DFT results

1. tetragonal RbTaTeO6 [P4_122, #91], temperature: 300: Boltzmann equation in PET-MAD, on a structure that the potential relaxed and DFT didn't coherence fraction κC/κL at 300 K (MLIP, BTE) 31.91 %, proportion of heat-carrying phonon scattering due to 4-phonon interactions at 300 K (Peierls-Boltzmann equation, machine-learning force field) 7.4 %, cutoff MFP giving half of the total lattice thermal conductivity at 300 K by the BTE with a machine-learned force field 3.9 nm, lattice thermal conductivity along the a axis at 300 K from the Boltzmann transport equation with a machine learning interatomic potential 1.73 W/(m·K), κL along b at 300 K (BTE, MLIP) 1.73 W/(m·K), c-axis κ_lat at 300 K from Boltzmann transport with a machine-learned force field 1.83 W/(m·K)